Within r2SCAN, CsInSb4 (Fdd2) is found to have a formation energy of -0.26 eV per atom.
Within r2SCAN, Pt3Tl2Se2 (R-3m) is found to have a formation energy of -0.28 eV per atom.
Within r2SCAN, InGa₃BiSb₃ (R3m, rhombohedral) is found to have a formation energy of -0.17 eV per atom.
fluorite-type PtGa2 (Fm-3m) was studied in r2SCAN, where its formation energy equals -0.63 eV per atom.